Crystal, Symmetry, Functional, N(E) within ~0.2 eV of E_F [states/eV per atom]
W2B (ditungsten boride), I4/mcm, TPSS, 0.580